Simulation summary

[r2SCAN meta-GGA] tetragonal V2NiPt5 [#123]: largest atomic moment = 1.90 μB, magnetisation = 0.24 T, size of the spin polarisation at Fermi level = 85 %, lead of parallel spins over the best other order = 29 meV per magnetic atom
[r2SCAN meta-GGA] orthorhombic TiTaFeCoAs2 [#31]: density = 9.25 g/cm³, energy above competing phases = 36 meV/atom, cohesive energy = 5.24 eV/atom